crystal  space group  case  functional  remark  result
orthorhombic Ag₃Pd₅  Cmmm, orthorhombic  +1.6% axial strain in the [010] direction  PBEsol  -  electronic DOS in a window of about ±0.2 eV centered on the Fermi energy 0.819 states/eV per atom; energy relative to the unstrained structure 1.035 meV atom⁻¹; axial stress under uniaxial loading (tensile positive) 1.527 GPa
orthorhombic AuCdSr₂  Amm2, orthorhombic  constrained to the Sr₂MgAu lattice  HSEsol  -  electronic DOS in a window of about ±0.2 eV centered on the Fermi energy 0.610 states/eV per atom; average band velocity magnitude at EF 4.684 10⁵ m/s
Mo2CuNi  Pmm2  -  OFR2  -  electronic DOS in a window of about ±0.2 eV centered on the Fermi energy 0.789 states/eV per atom; average band velocity magnitude at EF 3.065 10⁵ m/s
cubic Cu₄RuTi  F-43m, cubic  constrained to the TiAgCu₄ lattice  WC  -  electronic DOS in a window of about ±0.2 eV centered on the Fermi energy 1.112 states/eV per atom
trigonal BGa₃P₃Sb  P3m1, trigonal  -  PBEsol  -  electronic DOS in a window of about ±0.2 eV centered on the Fermi energy 0.181 states/eV per atom; Hill-averaged shear modulus GH 35.88 GPa; Hill-averaged Young's modulus 93.61 GPa; elastic stiffness c11 115.3 GPa; elastic stiffness c12 63.77 GPa; elastic stiffness c13 43.73 GPa
orthorhombic Mo₃TaTi₂  Cmmm, orthorhombic  +2% axial strain in the [100] direction  OFR2  -  electronic DOS in a window of about ±0.2 eV centered on the Fermi energy 1.453 states/eV per atom; energy relative to the unstrained structure 1.370 meV atom⁻¹; axial stress under uniaxial loading (tensile positive) 1.655 GPa
hexagonal MoZrSe₂Te₂  P-6m2, hexagonal  -  r²SCAN+rVV10  -  electronic DOS in a window of about ±0.2 eV centered on the Fermi energy 0.426 states/eV per atom; elastic stiffness c11 25.58 GPa; elastic stiffness c12 83.95 GPa; elastic stiffness c13 11.95 GPa; elastic stiffness c33 48.42 GPa; elastic stiffness c44 10.37 GPa
rhombohedral GaRuSr₂  R3m, rhombohedral  at a pressure of 4.5 GPa  LDA  doubtful: it relaxed to a cell whose proportions differ from the given one's by over 8%  electronic DOS in a window of about ±0.2 eV centered on the Fermi energy 0.866 states/eV per atom; average band velocity magnitude at EF 2.747 10⁵ m/s